RPBE run on a 3-atom Ru cluster on bare ZrN(100), unreacted with the surface (remark: the same calculation in r2SCAN+rVV10 missed its lab check; the program warned about an electronic state) finished: energy of the heaped or upright form less the flat-lying form = 0.64 eV
r2SCAN+rVV10//rev-vdW-DF2 run on dmbd adsorbed on Ru/Si-terminated CsCl-type RuSi(110), dmbd: 2,3-dimethylbutadiene (remark: the same calculation in rev-vdW-DF2 missed its lab check on binding energies) finished: harmonic-oscillator adsorption free energy at 10 Pa, 200 °C = -0.17 eV, harmonic-oscillator adsorption free energy at 10 Pa, 300 °C = 0.12 eV, harmonic-oscillator adsorption free energy at 10 Pa, 400 °C = 0.42 eV
PBE0-D3(BJ) run on gas-phase reaction CH3CHO → CH3CO + H (remark: not checked against measurements) finished: molar reaction enthalpy at 298 K = 360.5 kJ/mol, ΔS at 298 K and 1 bar = 120 J/(mol K)
r2SCAN+rVV10 run on organosilicate glass (SiCOH) with one methyl group to each Si (modelled as Si22C22O33H66), reaction Si-CH3 + HCl → Si-Cl + CH4 of one molecule with one Si-CH3 bond, at one 1.85 Å bond picked for a low product, with the attacked Si bonded to 2 O and 2 C, and the leaving C to 3 H and 1 Si at angles of 110°, 111° and 112° to the bond, at the transition state (remark: the glass is a bond-switching model) finished: imaginary frequency (rest of the glass fixed) = 253 cm^-1, Si–C distance (attacked atom to leaving atom) = 2.24 Å, interatomic distance from the attacked Si center to the Cl of the reacting molecule = 2.93 Å, internuclear distance r from the transferred H to the Cl of the attacking molecule = 1.87 Å, separation between the departing carbon and the hydrogen being transferred = 1.21 Å